When gaseous GeCl3(StBu)⁻ (doublet, anion of: (tert-butanethiolato)trichlorogermane) is calculated with ωB97X-D3(BJ), the ∠(Cl–Ge–S)_max is 107 deg.